First-principles data

At the DFT-r2SCAN level, NaScTe2 (P-421m) shows a hole effective mass m_h* harmonically averaged over directions of 0.371 m0.

According to DFT-r2SCAN, AlB3N3P (Cm) (remark: doubtful) has a hole effective mass m_h* harmonically averaged over directions of 0.385 m0.

At the r2SCAN+SOC level, gadolinium pyrosilicate (Gd2Si2O7) (C2/m) (remark: doubtful) shows a hole effective mass m_h* harmonically averaged over directions of 1.239 m0.

At the r2SCAN+D4 level, Cd7S4Se3 (Imm2) shows a hole effective mass m_h* harmonically averaged over directions of 0.320 m0.